Calculated properties

At the r2SCAN+rVV10 level, CsBiO2 in C2/c shows a compression modulus of 27 GPa. At the r²SCAN level, α-Sr2CrO4 in I4/mmm shows a theoretical density of 5.38 g/cm3, an energy above the lowest-energy combination of other phases of -8 meV/atom, a cohesion energy of 5.44 eV atom⁻¹ and a DOS at the Fermi level of 0.22 per eV per atom. According to r²SCAN, rhombohedral K2 Na2 P2 Zn1 in No. 166 has a compression modulus of 20 GPa. According to r²SCAN, orthorhombic Al4 Bi2 O9 in No. 55 has a magnetic moment of 0.00 μB per atom. At the r²SCAN level, monoclinic Ga9 Ni13 in No. 12 shows a magnetic moment of 0.00 μB per atom. According to rev-vdW-DF2, orthorhombic As1 Hg1 Sb1 in No. 24 has a magnetic moment of 0.00 μB per atom. At the r²SCAN level, tetragonal Al1 Ge1 Mn6 in No. 123 shows a formation energy per atom of -0.17 eV atom⁻¹. At the r²SCAN level, AlSiTe3 in R-3 shows a theoretical density of 4.78 g/cm3, an energy above the lowest-energy combination of other phases of 8 meV/atom and a cohesion energy of 3.35 eV atom⁻¹. According to r²SCAN, the (101) surface of CsCoAlF6 in Imma has a γ_surf of 0.59 J/m2. According to r²SCAN, hexagonal As1 K2 Na1 in No. 194 has a theoretical density of 2.27 g/cm3, an energy above the lowest-energy combination of other phases of -22 meV/atom and a cohesion energy of 1.93 eV atom⁻¹. According to r²SCAN, tetragonal Fe1 Pt2 in No. 139 has a magnetic moment of 1.30 μB per atom. According to r²SCAN, the (190) surface plane of orthorhombic Al2 In1 N3 in No. 36 has a γ_surf of 2.02 J/m2. According to derived from ABINIT (r2SCAN) and from the RPA on formation and cohesion (on r2SCAN's orbitals), SrPdSb in P-6m2 has a discrepancy in energy of formation between the random-phase approximation and the exchange-correlation functional of 0.055 eV atom⁻¹. At the r²SCAN level, hexagonal Al1 C4 Ti8 in No. 194 shows a formation energy per atom of -0.75 eV atom⁻¹. According to r²SCAN, tetrarooseveltite (bismuth orthoarsenate) has a theoretical density of 7.60 g/cm3, an energy above the lowest-energy combination of other phases of -136 meV/atom and a cohesion energy of 4.18 eV atom⁻¹. Measurements on it find a density of 7.64 g/cm³ (tetrarooseveltite, scheelite type, from X-ray cell). At the r²SCAN level, tetragonal Co4 Fe1 Ga5 in No. 123 shows a theoretical density of 8.93 g/cm3, an energy above the lowest-energy combination of other phases of 75 meV/atom, a cohesion energy of 3.92 eV atom⁻¹ and a DOS at the Fermi level of 0.23 per eV per atom.